{"compound": "In2SbP", "space_group": "P-4m2", "method": "LDA (VWN)", "remark": "doubtful: it includes the strain energy of another functional's geometry", "mixing energy relative to InP and InSb in the F4̄3m structure [meV atom⁻¹]": 48.27}